Simulation summary

[DFT (r2SCAN)] Pd3Cu5 [Im-3m]: mass that the first step takes up as S = 6.7 %